Computed values

According to r2SCAN ΔSCF, an In atom (with a share of the trapped electrons; neighbours O at 2.06, 2.13 and 2.15 Å; nearest metal In at 2.84 Å; 3.14 Å from the defect) at interstitial H (charge -1; as a hydroxyl; nearest metals Zn at 2.5 Å, Zn at 2.6 Å, In at 2.7 Å, In at 2.8 Å and In at 3.1 Å) in amorphous oxide with a metal composition of In:Ga:Zn = 1:3:6 (remark: not checked against measurements; a learned potential made the glass; metals trap two of the electrons, and in HSE06 such forms are almost never as stable as charge +1; without the cell's charged background, about 0.2 eV higher per unit of positive charge) has an In 3d BE shift vs. mean In BE of the defect-free film of -0.14 eV. According to LAK ΔSCF on r2SCAN geometries, an In atom (with a share of the trapped electrons; neighbours O at 2.13, 2.13 and 2.22 Å; nearest metal Ga at 2.95 Å; 1.57 Å from the defect) at an O vacancy (charge 0; the missing O was bonded to 2 In and 1 Ga; nearest metals In at 1.6 Å, Ga at 1.7 Å, In at 2.4 Å, Zn at 3.3 Å and In at 3.6 Å) in amorphous In-Ga-Zn oxide (In:Ga:Zn = 5:1:6) (remark: not checked against measurements; a learned potential made the glass; it may ionize in a larger cell) has an In 3d BE shift vs. mean In BE of the defect-free film of -0.53 eV. At the PBEsol ΔSCF on HSE06 geometries level, an In atom (bonded to 4 O at 2.08 to 2.29 Å and 1 In at 3.00 Å; 2.0 Å from the defect's centre; 6.0 Å into the amorphous InGaZnO4 from the other interface) at an O vacancy (charge 0; 6.4 Å into the amorphous InGaZnO4 from the interface) in a stack of amorphous Al2O3 on amorphous InGaZnO4 (remark: atoms' shifts narrowly missed their lab check; one small model of the interface) shows an In 3d binding energy shift with respect to the same atom without the defect of -0.24 eV, an In 3d initial-state shift referenced to the same atom without the defect of 0.33 eV and a final-state term of ΔE_B(In 3d) relative to the same atom in the defect-free model of -0.57 eV. According to LAK ΔSCF on r2SCAN geometries, an In atom (neighbours O at 2.15, 2.19, 2.19, 2.24 and 2.38 Å; H at 1.85 Å; nearest metal Ga at 3.10 Å; 1.85 Å from the defect) at an O vacancy holding one H (charge -1; as H on metal; the missing O was bonded to 1 In and 2 Zn; nearest metals Zn at 1.6 Å, Zn at 1.8 Å, In at 1.8 Å, Zn at 2.8 Å and In at 2.9 Å) in amorphous oxide with a metal composition of In:Ga:Zn = 1:1:4 (remark: not checked against measurements; a learned potential made the glass; metals trap two of the electrons, and in HSE06 such forms are almost never as stable as charge +1; without the cell's charged background, about 0.2 eV higher per unit of positive charge) has an In 3d BE shift vs. mean In BE of the defect-free film of -0.13 eV. According to HSE06 ΔSCF, an In atom (bonded to 5 O at 2.07 to 2.25 Å; bonded to the added O; 0.6 Å into the amorphous InGaZn4O7 from the interface) at interstitial O (charge -2; 2.2 Å into the amorphous InGaZn4O7 from the interface) in a stack of amorphous Al₂O₃/amorphous InGaZn₄O₇ heterostructure (remark: atoms' shifts narrowly missed their lab check; one small model of the interface; includes a wider rearrangement of the stack) has an In 3d binding energy shift with respect to the same atom without the defect of -0.89 eV. At the PBEsol ΔSCF on r2SCAN geometries level, In_Hf-Sn_Hf in baddeleyite-type hafnium oxide (charge -1, atom: In with 7 O at 2.10 to 2.39 Å, part of the defect) (remark: such values missed their lab check, which had only other elements) shows an In 3d binding energy minus that of indium substituting for hafnium in charge state -1 of 0.02 eV. According to HSE06 ΔSCF on r2SCAN geometries, an In atom (neighbours O at 2.06, 2.07, 2.18 and 2.23 Å; H at 1.83 Å; nearest metal Zn at 3.22 Å; 1.83 Å from the defect) at an O vacancy holding one H (charge -1; as H on metal; the missing O was bonded to 3 In; nearest metals In at 1.8 Å, In at 2.0 Å, In at 3.0 Å, In at 3.5 Å and Zn at 3.5 Å) in non-crystalline In-Zn oxide of metal composition In:Zn = 2:1 (remark: not checked against measurements; a learned potential made the glass; it may ionize in a larger cell; metals trap two of the electrons, and in HSE06 such forms are almost never as stable as charge +1; includes a lasting rearrangement of the glass; without the cell's charged background, about 0.2 eV higher per unit of positive charge) has an In 3d BE shift vs. mean In BE of the defect-free film of -0.15 eV. At the HSE06 ΔSCF on r2SCAN geometries level, an In atom (with a share of the trapped electrons; neighbours O at 2.14, 2.20 and 2.21 Å; nearest metal Zn at 2.57 Å; 1.72 Å from the defect) at an O vacancy holding one H (charge -1; as H on metal; the missing O was bonded to 1 In, 1 Ga and 2 Zn; nearest metals In at 1.7 Å, Zn at 2.1 Å, Zn at 2.2 Å, Ga at 2.6 Å and Ga at 3.5 Å) in amorphous In-Ga-Zn oxide (In:Ga:Zn = 1:1:2) (remark: not checked against measurements; a learned potential made the glass; metals trap two of the electrons, and in HSE06 such forms are almost never as stable as charge +1; without the cell's charged background, about 0.2 eV higher per unit of positive charge) shows an In 3d BE shift vs. mean In BE of the defect-free film of -0.14 eV. According to HSE06 ΔSCF on r2SCAN geometries, an In atom (with a share of the trapped electrons; neighbours O at 2.09, 2.27, 2.30 and 2.61 Å; nearest metal In at 2.80 Å; 1.85 Å from the defect) at an O vacancy (charge 0; the missing O was bonded to 3 In; nearest metals In at 1.9 Å, In at 2.0 Å, In at 2.3 Å, In at 2.5 Å and In at 3.4 Å) in amorphous In2O3 (remark: not checked against measurements; a learned potential made the glass; it may ionize in a larger cell; includes a lasting rearrangement of the glass) has an In 3d BE shift vs. mean In BE of the defect-free film of -0.13 eV. According to LAK ΔSCF on r2SCAN geometries, an In atom (neighbours O at 2.10, 2.17, 2.18, 2.18 and 2.26 Å; nearest metal In at 3.27 Å) in amorphous oxide with a metal composition of In:Ga:Zn = 3:1:1 (melt-quench model no. 8, without defects) (remark: not checked against measurements; a learned potential made the glass) has an In 3d BE shift vs. mean In BE of the defect-free film of 0.45 eV. According to r2SCAN ΔSCF on HSE06 geometries, an In atom (bonded to 6 O at 2.03 to 2.27 Å; bonded to the added O; 4.6 Å into the amorphous InGaZnO4 from the interface) at interstitial O (charge -2; 3.6 Å into the amorphous InGaZnO4 from the interface) in a stack of amorphous SiO₂/amorphous InGaZnO₄ heterostructure (remark: atoms' shifts narrowly missed their lab check; one small model of the interface; includes a wider rearrangement of the stack) has an In 3d binding energy shift with respect to the same atom without the defect of -0.89 eV. According to r2SCAN ΔSCF, an In atom (neighbours O at 2.14, 2.14, 2.15, 2.17, 2.21 and 2.44 Å; nearest metal Ga at 3.18 Å; 2.62 Å from the defect) at interstitial H (charge +1; as a hydroxyl; nearest metals In at 2.5 Å, In at 2.6 Å, In at 2.8 Å, Ga at 2.8 Å and In at 3.1 Å) in non-crystalline In-Ga oxide of metal composition In:Ga = 2:1 (remark: not checked against measurements; a learned potential made the glass; without the cell's charged background, about 0.2 eV higher per unit of positive charge) has an In 3d BE shift vs. mean In BE of the defect-free film of -0.01 eV. At the HSE06 ΔSCF on r2SCAN geometries level, an In atom (neighbours O at 2.11, 2.12, 2.12, 2.14, 2.25 and 2.29 Å; nearest metal Zn at 2.79 Å) in amorphous oxide with a metal composition of In:Ga:Zn = 2:3:1 (melt-quench model no. 3, without defects) (remark: not checked against measurements; a learned potential made the glass) shows an In 3d BE shift vs. mean In BE of the defect-free film of -0.14 eV. At the HSE06 ΔSCF on r2SCAN geometries level, an In atom (neighbours O at 2.08, 2.09 and 2.16 Å; H at 1.73 Å; nearest metal In at 3.35 Å; 1.73 Å from the defect) at an O vacancy holding one H (charge +1; as H on metal; the missing O was bonded to 4 In; nearest metals In at 2.0 Å, In at 2.5 Å, In at 2.6 Å, In at 3.4 Å and In at 4.2 Å) in amorphous oxide with a metal composition of In:Ga:Zn = 10:1:1 (remark: not checked against measurements; a learned potential made the glass; without the cell's charged background, about 0.2 eV higher per unit of positive charge) shows an In 3d BE shift vs. mean In BE of the defect-free film of 0.44 eV. According to r2SCAN ΔSCF, a metal with a share of the trapped electrons at interstitial H (charge -1; with two electrons trapped on metals) in non-crystalline In-Ga oxide of metal composition In:Ga = 3:1 (remark: not checked against measurements; a learned potential made the glass; without the cell's charged background, about 0.2 eV higher per unit of positive charge; most sites may ionize in a larger cell; some sites aren't minima in HSE06; most sites include a lasting rearrangement of the glass; most sites are probably less stable than at charge +1) has an avg. ΔBE(In 3d) (48 In sites, vs. mean In BE of the defect-free film) of -0.41 eV, an In 3d BE shift vs. the defect-free film's In mean (lowest of 48 In sites) of -0.92 eV, a ΔBE(In 3d) relative to the In mean in the defect-free film (max of 48 In sites) of 0.11 eV, a site-averaged In 3d CLS in 3-fold oxygen coordination (11 sites, site BE minus mean In BE in the defect-free film) of -0.31 eV, a site-averaged In 3d CLS in 4-fold oxygen coordination (24 sites, site BE minus mean In BE in the defect-free film) of -0.39 eV and a site-averaged In 3d CLS in 5-fold oxygen coordination (13 sites, site BE minus mean In BE in the defect-free film) of -0.53 eV. At the HSE06 ΔSCF on r2SCAN geometries level, an In atom (with a share of the trapped electrons; neighbours O at 2.13, 2.14, 2.14, 2.19 and 2.38 Å; nearest metal Zn at 2.88 Å; 2.39 Å from the defect) at an O vacancy holding one H (charge -1; as H on metal; the missing O was bonded to 2 In, 1 Ga and 1 Zn; nearest metals In at 1.7 Å, Ga at 2.0 Å, In at 2.4 Å, Zn at 2.7 Å and Zn at 3.4 Å) in InGaZnO₄ in a low-density amorphous state at 4.75 g/cm³ (remark: not checked against measurements; a learned potential made the glass; it may ionize in a larger cell; metals trap two of the electrons, and in HSE06 such forms are almost never as stable as charge +1; without the cell's charged background, about 0.2 eV higher per unit of positive charge) shows an In 3d BE shift vs. mean In BE of the defect-free film of -0.56 eV. At the LAK ΔSCF on r2SCAN geometries level, an In atom (with a share of the trapped electrons; neighbours O at 2.18, 2.19 and 2.36 Å; nearest metal Zn at 3.01 Å; 2.35 Å from the defect) at an O vacancy holding one H (charge -1; as H on metal; the missing O was bonded to 4 In; nearest metals In at 1.9 Å, In at 2.1 Å, In at 2.4 Å, In at 2.9 Å and Ga at 3.5 Å) in amorphous In-Ga-Zn oxide (In:Ga:Zn = 3:2:1) (remark: not checked against measurements; a learned potential made the glass; it may ionize in a larger cell; metals trap two of the electrons, and in HSE06 such forms are almost never as stable as charge +1; without the cell's charged background, about 0.2 eV higher per unit of positive charge) shows an In 3d BE shift vs. mean In BE of the defect-free film of -1.02 eV. At the HSE06 ΔSCF on r2SCAN geometries level, Nb on In's site in zinc-blende InP in F-43m (charge +2, atom: In with 4 P at 2.54 to 2.66 Å, 4.2 Å from the defect) (remark: such values missed their lab check, which had only other elements; one k-point can split like atoms by about 0.3 eV) shows an In 3d XPS chemical shift relative to the defect-free host of 0.55 eV. At the HSE06 ΔSCF on r2SCAN geometries level, In_Ge-Vac_Ge in germanium-I (at the measured lattice, charge -3, atom: In with 6 Ge at 2.82 to 2.83 Å, part of the defect) (remark: such values missed their lab check, which had only other elements; one k-point can split like atoms by about 0.3 eV) shows an In 3d binding energy minus that of indium substituting for germanium in charge state -1 of -0.02 eV. According to r2SCAN ΔSCF, an In atom (neighbours O at 2.00, 2.05, 2.09 and 2.13 Å; nearest metal Zn at 3.16 Å; 3.96 Å from the defect) at interstitial H (charge +1; as a hydroxyl; nearest metals In at 2.6 Å, In at 2.7 Å, In at 2.8 Å, In at 2.9 Å and In at 3.1 Å) in amorphous In-Zn oxide (In:Zn = 5:1) (remark: not checked against measurements; a learned potential made the glass; without the cell's charged background, about 0.2 eV higher per unit of positive charge) has an In 3d BE shift vs. mean In BE of the defect-free film of 0.14 eV. At the PBEsol ΔSCF on HSE06 geometries level, an In atom (bonded to 5 O at 2.06 to 2.44 Å and 1 F at 2.11 Å; bonded to the added F; 1.6 Å into the amorphous InGaZnO4 from the interface) at an O vacancy with added F (charge +1; 0.9 Å into the amorphous InGaZnO4 from the interface) in a stack of amorphous HfO₂/amorphous InGaZnO₄ heterostructure (remark: atoms' shifts narrowly missed their lab check; one small model of the interface; includes a wider rearrangement of the stack) shows an In 3d binding energy shift with respect to the same atom without the defect of 0.18 eV, an In 3d initial-state shift referenced to the same atom without the defect of 0.10 eV and a final-state term of ΔE_B(In 3d) relative to the same atom in the defect-free model of 0.08 eV. According to r2SCAN ΔSCF, an In atom (with a share of the trapped electrons; neighbours O at 2.13, 2.14, 2.15 and 2.45 Å; nearest metal Zn at 2.76 Å; 1.9 Å from the defect) at an O vacancy (charge 0; the missing O was bonded to 1 In and 2 Zn; nearest metals Zn at 1.4 Å, Zn at 1.7 Å, In at 1.9 Å, Zn at 3.4 Å and Zn at 3.5 Å) in non-crystalline In-Zn oxide of metal composition In:Zn = 1:1 (remark: not checked against measurements; a learned potential made the glass) has an In 3d BE shift vs. mean In BE of the defect-free film of 0.08 eV.